{"compound": "Ga₄Rh₂IrSr", "space_group": "R3̄m", "method": "PBEsol", "lowest zone-center optical phonon frequency (negative if imaginary) [1/cm]": 88.40}
{"compound": "LiTl2GaF6", "space_group": "P-3m1", "method": "SevenNet-l3i5 (machine-learned potential)", "lowest zone-center optical phonon frequency (negative if imaginary) [1/cm]": -31.57}